Simulation summary

* Ga3≡N• dangling bond near the Al<sub>2</sub>O<sub>3</sub>/GaN(0001) interface, 1.1 Å into the GaN from interface 2, the N face, (000-1), of GaN against Al2O3, total charge 0, reaction: N• + H2 → N-H + H: HISS (remark: one path at one site in one model; the released atom ends up bonded, not free; a doubtful saddle; no saddle lies above both ends; not checked against measurements) E<sub>TS</sub> − E(DB⁰) − E(H<sub>2</sub>, gas) 0.63 eV
* near-interface N dangling bond back-bonded to three Ga for SiO<sub>2</sub> on polar GaN faces, 0.8 Å into the GaN from interface 2, the N face, (000-1), of GaN against SiO2, total charge 0, reaction: N• + H2 → N-H + H: r²SCAN+rVV10 (remark: one path at one site in one model; not checked against measurements) E<sub>TS</sub> − E(DB⁰) − E(H<sub>2</sub>, gas) 0.50 eV, final-state energy relative to the isolated neutral dangling bond and gas-phase H<sub>2</sub> -0.17 eV, reaction energy from isolated reactants to isolated products -0.23 eV
* near-interface Ga dangling bond with three N back-bonds at Si<sub>3</sub>N<sub>4</sub> on both polar faces of Al<sub>0.25</sub>Ga<sub>0.75</sub>N, 0.6 Å into the Al0.25Ga0.75N from interface 1, the metal face, (0001), of Al0.25Ga0.75N against Si3N4, total charge 0, reaction: Ga• + H2 → Ga-H + H: r2SCAN (remark: one path at one site in one model; the released atom ends up bonded, not free; an end point may not be fully relaxed; more than one step, with one saddle converged; not checked against measurements) E<sub>TS</sub> − E(DB⁰) − E(H<sub>2</sub>, gas) 1.01 eV
* Al3≡N• dangling bond near the Al<sub>2</sub>O<sub>3</sub>/Al<sub>0.25</sub>Ga<sub>0.75</sub>N(0001) interface, 1.1 Å into the Al0.25Ga0.75N from interface 2, the N face, (000-1), of Al0.25Ga0.75N against Al2O3, total charge 0, reaction: N• + H2 → N-H + H: LC-ωPBE (remark: one path at one site in one model; the H2 is bound to the site; the released atom ends up bonded, not free; a doubtful saddle; no saddle lies above both ends; not checked against measurements) E<sub>TS</sub> − E(DB⁰) − E(H<sub>2</sub>, gas) 0.72 eV
* Si•(O₂Si) dangling bond near the Si(111)/SiO<sub>2</sub> boundary, 1.4 Å into the amorphous SiO2 from interface 1, total charge 0, reaction: Si• + H2 → Si-H + H: HISS (remark: one path at one site in one model; the released atom ends up bonded, not free; an end point may not be fully relaxed; more than one step, with one saddle converged; the same calculation in HSE06 missed its lab check) E<sub>TS</sub> − E(DB⁰) − E(H<sub>2</sub>, gas) 0.74 eV
* near-interface N dangling bond back-bonded to three Ga for Si<sub>3</sub>N<sub>4</sub> on polar GaN faces, 0.8 Å into the GaN from interface 2, the N face, (000-1), of GaN against Si3N4, total charge 0, reaction: N• + H2 → N-H + H: r2SCAN (remark: one path at one site in one model; the released atom ends up bonded, not free; not checked against measurements) E<sub>TS</sub> − E(DB⁰) − E(H<sub>2</sub>, gas) 0.57 eV, reaction energy from isolated reactants to isolated products -0.16 eV
* N dangling bond bonded to two Si, close to the interface of Si<sub>3</sub>N<sub>4</sub> on (001) Si, 3.1 Å into the amorphous Si3N4 from interface 1, total charge 0, reaction: N• + H2 → N-H + H: HSE06 (remark: one path at one site in one model; not checked against measurements) E<sub>TS</sub> − E(DB⁰) − E(H<sub>2</sub>, gas) 0.53 eV, reaction energy from isolated reactants to isolated products -0.31 eV
* an As dangling bond (backed by two Ga) near the interface of Al2O3 on As-terminated GaAs(001), 0.7 Å into the GaAs from interface 1, the upper As-terminated (001) face of GaAs against Al2O3, total charge 0, reaction: As• + H2 → As-H + H: LC-ωPBE (remark: one path at one site in one model; a route with other bond changes is lower; the released atom ends up bonded, not free; not checked against measurements) E<sub>TS</sub> − E(DB⁰) − E(H<sub>2</sub>, gas) 0.77 eV
* a C dangling bond (backed by three Si) near the interface of SiO2 on the polar faces of 4H-SiC (model 4), 0.8 Å into the 4H-SiC from interface 2, the C face, (000-1), of 4H-SiC against SiO2, total charge 0, reaction: C• + H2 → C-H + H: HISS (remark: one path at one site in one model; the same calculation in HSE06 missed its lab check) E<sub>TS</sub> − E(DB⁰) − E(H<sub>2</sub>, gas) 1.08 eV, reaction energy from isolated reactants to isolated products 0.10 eV
* SiO<sub>2</sub> on pseudomorphic Si<sub>0.5</sub>Ge<sub>0.5</sub>(001) with the in-plane lattice constant of Si, Si dangling bond (backed by two Si and one Ge, a centre of the Pb family) near the interface, 0.9 Å into the Si0.5Ge0.5 from interface 1, total charge 0, reaction: Si• + H2 → Si-H + H: RPBE (remark: one path at one site in one model; the released atom ends up bonded, not free; the same calculation in HSE06 missed its lab check) E<sub>TS</sub> − E(DB⁰) − E(H<sub>2</sub>, gas) 1.62 eV, reaction energy from isolated reactants to isolated products 1.35 eV
* Ge_2Si≡Ge• near SiO<sub>2</sub> on relaxed Si<sub>0.25</sub>Ge<sub>0.75</sub>(001), 0.5 Å into the Si0.25Ge0.75 from interface 2, total charge 0, reaction: Ge• + H2 → Ge-H + H: LC-ωPBE (remark: one path at one site in one model; the released atom ends up bonded, not free; the same calculation in HSE06 missed its lab check) E<sub>TS</sub> − E(DB⁰) − E(H<sub>2</sub>, gas) 1.38 eV, final-state energy relative to the isolated neutral dangling bond and gas-phase H<sub>2</sub> -0.15 eV, reaction energy from isolated reactants to isolated products 1.10 eV